DFT results

formula & space group & system & method & electron work function [eV] \\
\hline
Zn2Al3(11-20) surface & P-3m1, trigonal & 9.8 Å film & LDA & 4.37 \\